Computed values

| Formula | Symmetry | System | Method | Remark | Result |
|---|---|---|---|---|---|
| Ta2AlC | P6_3/mmc | chlorine trapped by the carbon vacancy, Cl next to 6 Ta and 6 C | RPBE on rescaled r2SCAN geometries | not checked against measurements; a site further from the vacancy may bind it more | interstitial Cl–vacancy binding energy without zero-point correction (positive = attractive) -1.16 eV; zero-point-corrected vacancy binding energy E_bind of interstitial Cl (ZPE from r2SCAN, positive when binding is favorable) -1.17 eV |
| RhSi (rhodium silicide) | Pnma | chlorine trapped by the silicon vacancy, Cl next to 6 Rh and 2 Si | r2SCAN | not checked against measurements | interstitial Cl–vacancy binding energy without zero-point correction (positive = attractive) 5.10 eV; E_bind(Cl_i–vacancy) incl. ZPE (attraction positive) 5.10 eV |